Ba₃PAs (space group Cmmm, No. 65), Ge atom occupying an As lattice site (4-fold site), 1-in-6 replacement; r2SCAN; theoretical largest energy gap near the Fermi level 0.350 eV; theoretical E_LUMO − E_HOMO 0.350 eV
Ba5Ga2Bi5 (space group C2/m), (110) surface, 4.5 Å film; HISS; electronic DOS in a window of about ±0.2 eV centered on the Fermi energy 0.372 states/eV per atom
Co₃Ag₂Cu₃ (space group Cm, No. 8), neutral vacancy on the Co sublattice (next to 2 Ag, 4 Co and 6 Cu), 24-atom cell, chemical potentials of the pure elements; PET-OMat-S (machine-learned potential); E_f 0.7 eV
Ca₂RuGa₃ (space group P6₃/mmc, No. 194); MS-B86bl; theoretical bandgap 0.0 eV
LaYZn₂In₂(11-20) slab (space group P-3m1, No. 164), 4.6 Å slab; PBEsol; E_surf 1.2 J/m²
BaRh₂Zn(11-20) slab (space group R-3m, No. 166), 11.1 Å slab; r2SCAN; average distance from each atom to its closest neighbor 2.617 Å; slab thickness between the outermost nuclei 9.351 Å; closest atom–atom distance 2.492 Å
Al₆P₅Sb(100) slab (space group C2, No. 5), 11.8 Å slab; MACE-MPA-0+D3(BJ) (machine-learned potential); E_surf 1.1 J/m²
ScAgTe2 (space group R3m); PBEsol; ΔEf -0.8 eV per atom